Computed values

Compound; Space group; Functional; Result
tetragonal Ge3Pt7Sr2Zr; I-4m2; r²SCAN; "Fermi-level DOS projected onto Sr 4d orbitals (per eV per Sr atom) 0.26; Fermi-level DOS projected onto Zr 4d orbitals (per eV per Zr atom) 0.22; Fermi-level DOS projected onto Pt 5d orbitals (per eV per Pt atom) 0.29; Fermi-level DOS projected onto Ge 4s orbitals (per eV per Ge atom) 0.036; Fermi-level DOS projected onto Ge 4p orbitals (per eV per Ge atom) 0.48"
Ti2VSb; Ama2; r²SCAN; "Fermi-level DOS projected onto Ti 3d orbitals (per eV per Ti atom) 1.25; Fermi-level DOS projected onto V 3d orbitals (per eV per V atom) 1.09; Fermi-level DOS projected onto Sb 5s orbitals (per eV per Sb atom) 0.013; Fermi-level DOS projected onto Sb 5p orbitals (per eV per Sb atom) 0.11"
monoclinic In2Sr2Zn; C2/m; r²SCAN; "Fermi-level DOS projected onto Sr 4d orbitals (per eV per Sr atom) 0.62; Fermi-level DOS projected onto Zn 3d orbitals (per eV per Zn atom) 0.010; Fermi-level DOS projected onto In 5s orbitals (per eV per In atom) 0.031; Fermi-level DOS projected onto In 5p orbitals (per eV per In atom) 0.94"
hexagonal AgCu2Mg3Y3; P-62m; r²SCAN; "Fermi-level DOS projected onto Y 4d orbitals (per eV per Y atom) 1.41; Fermi-level DOS projected onto Cu 3d orbitals (per eV per Cu atom) 0.097; Fermi-level DOS projected onto Ag 4d orbitals (per eV per Ag atom) 0.038"